Simulation summary

Within r²SCAN, an H atom (neighbours Ga at 1.68 Å (which has 3 O), Ga at 1.98 Å (3 O); nearest O at 2.64 and 2.79 Å) at an O vacancy holding one H (charge 0; as H on metal; the missing O was bonded to 1 In and 2 Ga; nearest metals Ga at 1.8 Å, Ga at 2.2 Å, In at 2.4 Å, In at 3.2 Å and In at 3.7 Å) in InGaZnO4 (amorphous, quench rate = 3 K/ps) (remark: a learned potential made the glass; it may ionize in a larger cell; this form is never the stable one in HSE06) is found to have a s-channel spin population in the atom's projector augmented-wave sphere of 0.002 electrons.